DFT results

Compound & System & Method & Remark & Vertical transition level relative to the a-In$_{3}$GaZn$_{2}$O$_{8}$ valence band maximum, q = 0 → -1 [eV] & E$_{relax}$ after vertical transition (0 → -1) [eV] & Configuration-coordinate difference ΔQ between the 0 and -1 charge states [amu^½ Å] \\
\hline
nitrogen on the oxygen site near the interface of a-Al$_{2}$O$_{3}$ on a-In$_{3}$GaZn$_{2}$O$_{8}$ & 0.2 Å into the amorphous Al2O3 from interface 1, at a site bonded to 3 Al & HSE06 & one site in one model; a metastable level; this method missed its lab check; includes rebonding & 3.10 & 1.70 & 6.5 \\